Relaxed structures from a DFT study of the aqueous cleavage of the P-O bond of [PH(O)2-OCH2CH3]⁻ by acid hydrolysis with H3O⁺; 3 further explicit waters

They can include metastable forms and fragments. Learned potentials proposed many of the starting structures.

The reactants' complex (2 C, 15 H, 7 O and 1 P atoms, singlet), relaxed in B3LYP-D4 in a continuum of water:
25
pbc="F F F"
C -2.327 -1.92 3.292
C -0.999 -1.559 2.671
O -1.253 -0.701 1.512
P -0.088 0.047 0.763
O 0.91 -0.808 0.084
O -0.864 0.945 -0.295
O 3.23 -0.131 -1.248
O 0.958 3.208 -1.364
O -0.623 0.149 -3.093
O 1.916 1.344 -3.202
H -2.963 -2.458 2.573
H -2.859 -1.02 3.636
H -2.153 -2.574 4.16
H -0.357 -1.005 3.374
H -0.456 -2.448 2.316
H 0.475 0.916 1.699
H 2.433 -0.404 -0.739
H 2.438 0.791 -2.575
H 3.628 -0.96 -1.555
H -1.648 1.427 0.031
H 0.321 2.638 -0.906
H -1.274 0.607 -3.647
H -0.84 0.416 -2.18
H 1.047 0.888 -3.262
H 1.348 2.61 -2.045
